Ca3Sc2Ti3O12 (Ia-3d) by r²SCAN → electronic permittivity 3.93, lowest optical vibration at Γ 107 cm⁻¹, highest vibration at Γ, with the longitudinal shift 851 cm⁻¹
monoclinic HgTiO3 (C2/m) by r²SCAN → electronic permittivity 5.73